Simulation summary

DFT (r2SCAN) predicts that the (11-20) surface of Sc4Ag2ZnGa (R-3m) (9.5 Å thick film) has a density of states within about 0.2 eV of the Fermi level of 0.870 states/eV per atom. DFT-PBEsol gives a (001) slab of Au6Cu5In (slab thickness ca. 13 Å, Miller indices {110} in the underlying cubic lattice, Ag substitution at the outermost Au positions) a density of states within about 0.2 eV of the Fermi level of 0.288 states/eV per atom. DFT (r2SCAN) gives the (100) surface of alpha-Sr2VO4 (I4/mmm) (5.7 Å thick film) a density of states within about 0.2 eV of the Fermi level of 0.110 states/eV per atom, a spin polarisation near the Fermi level of 99.47 % and a largest spin moment on one atom of 1.279 μB. r2SCAN+rVV10 gives the (001) surface of Ti2Rh3 (I4/mmm) (7.5 Å thick film) a density of states within about 0.2 eV of the Fermi level of 0.959 states/eV per atom. DFT-PBEsol gives the (100) surface of SrAuBi2 (P4/nmm) (4.7 Å thick film) a density of states within about 0.2 eV of the Fermi level of 0.470 states/eV per atom. DFT (r2SCAN) gives the (101) surface of Hf4NiAl (P4/mcc) (4.1 Å film) a density of states within about 0.2 eV of the Fermi level of 0.852 states/eV per atom. DFT (LDA) gives a (001) slab of WCr2 (ca. 13 Å thick, outermost chromium exchanged for manganese) a density of states within about 0.2 eV of the Fermi level of 0.841 states/eV per atom. HSE12s predicts that the (110) surface of Hf4CN3 (P4/mmm) (9.1 Å thick film) has a density of states within about 0.2 eV of the Fermi level of 0.222 states/eV per atom.